First-principles data

crystal, space group, theory, mass per unit volume [g cm⁻³], mean distance to the closest neighbouring atom [Å], length of lattice vector a [Å], lattice constant b [Å], lattice parameter c [Å], conventional unit cell angle β [°]
Be2Hg4Te5Se, Cm, HSE06 hybrid DFT, 7.307, 2.509, 7.524, 13.10, 7.092, 90.47